compound, space group, case, method, result
GeSe2, I-42d, +1.5% uniaxial strain along [001], DFT (PBE), strain energy per atom 0.307 meV atom⁻¹; axial stress under uniaxial loading (tensile positive) 0.208 GPa
O6 Sn1 Sr1 Ti2, "P4/mmm, no. 123", -, DFT (PBEsol), formation energy -2.80 eV atom⁻¹